DFT results

Compound, Space group, System, Functional, Remark, Result
Cu3AgZn2Si2Te8, C2, -0.5% (010) biaxial strain, PET-OMAD-S (machine-learned potential), -, "E_strained − E_unstrained 0.275 meV/atom; average in-plane normal stress (+ tensile, − compressive) -0.320 GPa"
Li10SiP2Se12, P4_2mc, "ε_[100] = -0.5%, uniaxial", PBEsol, -, E_strained − E_unstrained 0.046 meV/atom; axial stress under uniaxial loading (tensile positive) -0.137 GPa
In3Ga2As3Sb2, Imm2, "+3% uniaxial strain along [010], other dimensions held", PBEsol, -, E_strained − E_unstrained 7.165 meV/atom; axial stress under uniaxial loading (tensile positive) 2.681 GPa
PbCd3S4, Pm, +2.25% biaxial (001) strain at constant perpendicular cell length, PET-OMat-S+D3(BJ) (machine-learned potential), -, "E_strained − E_unstrained 8.799 meV/atom; average in-plane normal stress (+ tensile, − compressive) 2.186 GPa"
zinc-blende GaN, -, "ε_[110] = -1.6%, uniaxial", GFN1-xTB (tight binding), -, E_strained − E_unstrained 1.522 meV/atom; axial stress under uniaxial loading (tensile positive) -2.357 GPa
Ba2Cu2AsSbF2, P4mm, -2.4% biaxial strain in the (001) plane, r2SCAN, doubtful, E_strained − E_unstrained 6.820 meV/atom
epsilon-Co, P4_132, -1.5% (110) biaxial strain, EAM (force field), -, "E_strained − E_unstrained 4.062 meV/atom; average in-plane normal stress (+ tensile, − compressive) -3.840 GPa"
NbP2, C2/m, +3% biaxial (001) strain at constant perpendicular cell length, N12, -, "E_strained − E_unstrained 33.16 meV/atom; average in-plane normal stress (+ tensile, − compressive) 11.44 GPa"